DFT results

When barium tetragermanate in P321 (biaxially strained by +1.6% in the (11-20) plane) is calculated with HSE06, the calculated energy gap is 5.1 eV.

When K2BrI in P4/mmm is calculated with HSE06, the calculated energy gap is 5.1 eV.

When Br6K2Ta in Fm-3m (under uniaxial strain of +1.2% in the [110] direction) is calculated with PBEsol, the calculated energy gap is 0.0 eV.

We ran vdW-DF-cx on Pt8Rh in I4/mmm (under uniaxial strain of +0.75% in the [001] direction) and found that its calculated energy gap is 0.0 eV.

When CuNi4Sc in F-43m is calculated with HSE06, the calculated energy gap is 0.0 eV.

When IrLiNbTl in F-43m is calculated with vdW-DF-C09, the calculated energy gap is 0.6 eV.

When FH4InNa2O4 in P4/nmm is calculated with HSE06, the calculated energy gap is 5.1 eV.

We ran r2SCAN on Fe3Ge in Fm-3m (+1% biaxial strain in the (110) plane) and found that its calculated energy gap is 0.0 eV.

We ran HSE06 on Ge3SeTe2 in Pmmn ((100) biaxial strain, ε_∥ = +2%, ε_⊥ = 0) and found that its calculated energy gap is 0.6 eV.

We ran LDA on Ti6C3S2 in C2/m (-2% biaxial strain in the (100) plane) and found that its calculated energy gap is 0.0 eV.

We ran HSE06+D3 on TeAsI in P21/m and found that its calculated energy gap is 1.3 eV.

When Y2NBi in P4/nmm (+2.25% shear strain between [100] and [001]) is calculated with HSE06, the calculated energy gap is 0.0 eV.

We ran HSE06 on O8Se3Te in C2 and found that its calculated energy gap is 3.9 eV.

We ran BEEF-vdW on molybdenum oxytetrafluoride in C2/c and found that its calculated energy gap is 3.8 eV.

When Cu5Ni4Sn3 in P3m1 (biaxially strained by -0.5% in the (11-20) plane) is calculated with HSE06, the calculated energy gap is 0.0 eV.

When Al2LiAgO4 in P-6m2 is calculated with r2SCAN+D4, the calculated energy gap is 2.5 eV.

We ran r2SCAN on Al4HfIr5 in P4/mmm and found that its calculated energy gap is 0.0 eV.

We ran PBEsol on Ta3Pb in I-42m (-4.5% biaxial strain in the (110) plane) and found that its calculated energy gap is 0.0 eV. As measured, unstrained Ta3Pb (Pm-3n) has a band gap of 0 eV (a metal, no gap).

We ran r2SCAN on OVZr3 in Cmcm (spins antiparallel between neighbouring (001) planes) and found that its calculated energy gap is 0.0 eV.

When CdPb5S6 in P-3m1 (at 2 GPa) is calculated with r2SCAN, the calculated energy gap is 0.7 eV.

When CuInSn in P4mm (at 4 GPa) is calculated with r2SCAN, the calculated energy gap is 0.0 eV.

When FeMnPdRh in I-4m2 (at 3 GPa) is calculated with r2SCAN (remark: doubtful: it relaxed to a cell whose proportions differ from the given one's by over 8%), the calculated energy gap is 0.0 eV.

We ran MS-B86bl on Al4AsN2P in Cm (with the lattice vectors of Ga4N2PAs) and found that its calculated energy gap is 0.0 eV.

When Ge2PdPtS6 in Cm is calculated with HSE06, the calculated energy gap is 2.2 eV.